The (100) face of Si3CGe2 (space group Imm2) (3.6 Å thick) was studied in PBE (remark: doubtful: it includes the strain energy of another functional's geometry), where its E_surf equals 0.8 J m-2.
The (110) surface of BaFe2S3 (space group Cmcm) (6.6 Å film) was studied in LDA (remark: doubtful: it includes the strain energy of another functional's geometry), where its E_surf equals 0.6 J m-2.
The (001) face of FeSi-type CrSi (11.4 Å thick) was studied in PBEsol (remark: doubtful), where its E_surf equals 2.5 J m-2.
Within PBE, the (110) surface of B2 CoAl (space group Pm-3m) (6.0 Å film) is found to have an E_surf of 2.2 J m-2.
The (110) face of TiMoNi4 (space group C2/m) (7.5 Å thick) was studied in PBE (remark: doubtful: it includes the strain energy of another functional's geometry), where its E_surf equals 2.9 J m-2.
Within MACE-MPA-0 (machine-learned potential), the (010) surface of AlCu (space group P21/m) (4.1 Å film) is found to have an E_surf of 1.3 J m-2.
Within PBEsol, the (100) face of CaPd2As2 (space group I4/mmm) (4.3 Å thick) is found to have an E_surf of 0.8 J m-2.
Within PBE, the (001) surface of orthorhombic LaInO3 (space group Pnma) (5.8 Å film) is found to have an E_surf of 0.9 J m-2.